Simulation summary

formula	space group	functional	conduction-band effective mass [m₀]
triclinic C$_{13}$H$_{14}$FeO$_{5}$	P-1, triclinic	r²SCAN+rVV10	9.30
monoclinic ZnCdKBr$_{5}$	C2/c, monoclinic	r²SCAN+rVV10	0.39
C13H20BrNO2	P-1	r²SCAN+rVV10	7.10
triclinic CuC$_{12}$N$_{4}$H$_{8}$Br$_{2}$	P-1, triclinic	r²SCAN+rVV10	18.00
okayamalite (Ca$_{2}$SiB$_{2}$O$_{7}$)	-	r²SCAN	0.61
tetragonal AlPO$_{4}$	I-4, tetragonal	r²SCAN	0.57
Ca4SnS5	I4	r²SCAN	0.48
Rb3MnH5	I4/mcm	r²SCAN	4.30
tetragonal CuLaBaO$_{4}$	I4mm, tetragonal	r²SCAN	3.10
trigonal GaKAsH	P3m1, trigonal	r²SCAN	0.11
cubic ScMgCu$_{3}$Se$_{4}$	P-43m, cubic	r²SCAN	0.34
monoclinic Na$_{2}$OsO$_{7}$	P2$_{1}$, monoclinic	r²SCAN	9.50